First-principles data

| crystal | space group | system | functional | result |
|---|---|---|---|---|
| Mg3Ir2PdIn3 | #189 | - | DFT (r2SCAN) | states at the Fermi level per eV per atom of its element (Ir 5d) 0.44; states at the Fermi level per eV per atom of its element (Pd 4d) 0.17; states at the Fermi level per eV per atom of its element (In 5s) 0.081; states at the Fermi level per eV per atom of its element (In 5p) 0.44 |
| Fe2CoPt5 | #55 | - | DFT (r2SCAN) | plasma frequency 4.63 eV; rms Fermi velocity 5.00 ×10⁵ m/s; resistivity times mean free path 13.6 ×10⁻¹⁶ Ω m²; lowest plasma frequency 4.43 eV; highest plasma frequency 4.79 eV; resistivity times mean free path along best axis 11.7 ×10⁻¹⁶ Ω m² |
| K3AgCo2Cl8 | P-3m1 | - | r2SCAN+U+rVV10 | mean Bader basin volume (K) 23.3 Å³; mean Bader basin volume (Ag) 18.2 Å³; mean Bader basin volume (Co) 12.7 Å³; mean Bader basin volume (Cl) 33.6 Å³ |
| TbPt2Sn | #194 | 119Sn Mössbauer spectrum | DFT (r2SCAN) | isomer shift against CaSnO3 or SnO2 (Sn) 1.50 mm/s; quadrupole splitting (Sn) -1.37 mm/s; field gradient Vzz (Sn) 16.6 ×10²¹ V/m²; field gradient's asymmetry (Sn) 0.00 |
| C13H19NO4 | P21 | - | r2SCAN+rVV10 | elastic constant (C46) -3.4 GPa |
| In6ReO12 | R-3 | - | DFT (r2SCAN) | electron density of states mass 7.8 m_e; effective density of conduction states at 300 K 5.5e+20 per cm³; distance to the next conduction band of its spin 0.00 eV; hole mass 13 m_e; hole density of states mass 9.7 m_e; effective density of valence states at 300 K 7.6e+20 per cm³ |
| Tl2Cu3(SeO3)6 | P-1 | - | DFT (r2SCAN) | electron density of states mass 4.6 m_e; effective density of conduction states at 300 K 2.5e+20 per cm³; distance to the next conduction band of its spin 0.00 eV; hole mass 21 m_e; hole density of states mass 10 m_e; effective density of valence states at 300 K 7.9e+20 per cm³ |
| CaLaPd2 | #38 | - | DFT (r2SCAN) | volume 24.4 Å³/atom |